DFT results

Crystal	Case	Theory	Remark	Isotropic hfcc for ¹⁹⁵Pt [MHz]
2H-aluminium nitride	point defect Pt_Al, charge +2, spin 1/2, about Cs symmetry, nucleus: Pt with 4 N at 1.97 to 2.03 Å, part of the defect and with the most spin	HSE06	transition-metal guests' couplings missed their lab check; much of the isotropic part may be the PAW potential's error; the orbital term is left out, and may be large	-850